Calculated properties

crystal	system	method	directionally averaged hole effective mass (harmonic mean) [m_e]
cubic aluminium arsenide	-1.5% uniaxial strain parallel to [111]	RPBE	0.247